Calculated properties

r2SCAN predicts that AgHg2PO4 (Pbam) has a calculated direct band gap of 1.64 eV and a calculated band gap with SOC of 1.66 eV.

r2SCAN predicts that α-trilithium antimonide has an in-plane (ab) hole effective mass of 0.59 mₑ and a m_h* along c of 1.8 mₑ.

r2SCAN gives MgPt (P4/mmm) a reflectance at a wavelength of 450 nm of 61 %, a reflectance at a wavelength of 550 nm of 61 %, a reflectance at a wavelength of 633 nm of 64 % and a reflectance at a wavelength of 650 nm of 64 %.

r2SCAN predicts that TlRa2SbO6 (Fm-3m) has an electronic density of states at the Fermi level N(E_F) of 0.016 per eV per atom.

r2SCAN predicts that BaPdWO6 (P312) has a shear modulus μ of 36.5 GPa, a Young's modulus (Y) of 97.3 GPa, a Poisson's ratio of 0.33, a ρ_calc of 6.35 g/cm3, a bulk modulus −V(∂P/∂V) of 90.7 GPa and a universal anisotropy index A^U of 0.99.

r2SCAN predicts that Pd4Pt3Zn2 (C2/m) has a DOS at the Fermi level (SOC included) of 0.84 per eV per atom.

r2SCAN predicts that UCr4C4 (I4/m) has a shear modulus μ of 118 GPa, a Young's modulus (Y) of 293 GPa, a Poisson's ratio of 0.24, a ρ_calc of 8.39 g/cm3, a bulk modulus −V(∂P/∂V) of 188 GPa and a universal anisotropy index A^U of 0.12.

r2SCAN+rVV10 predicts that CaEuAsCl (R3m) has a calculated band gap E_g of 0.0 eV.

r2SCAN gives CaPtGe2 (Cmcm) an ω_p of 3.75 eV, an RMS Fermi velocity of 5.72 ×10⁵ m/s, a figure of merit ρ_0λ of 22.5 ×10⁻¹⁶ Ω m², a ħω_p,min of 2.97 eV, a ħω_p (max) of 4.58 eV and a resistivity–mean free path product along the best axis of 16.1 ×10⁻¹⁶ Ω m².

r2SCAN gives Sr3P3N7 (P2/c) an average atomic basin volume of strontium from Bader analysis of 17.4 Å^3, an average atomic basin volume of phosphorus from Bader analysis of 3.4 Å^3 and an average atomic basin volume of nitrogen from Bader analysis of 16.2 Å^3.

r2SCAN+rVV10 predicts that Ni3RhTe8 (C2/m) has an average Bader charge of Ni of 0.07 e, an average Bader charge of Rh of -0.23 e and an average Bader charge of Te of 0.00 e.

r2SCAN predicts that KBe4(BO3)3 (P2/c) has a stiffness matrix element C11 of 174 GPa, a stiffness matrix element C12 of 59.4 GPa, a stiffness matrix element C13 of 97.9 GPa, a stiffness matrix element C22 of 327 GPa, a stiffness matrix element C23 of 72.5 GPa and a stiffness matrix element C33 of 185 GPa.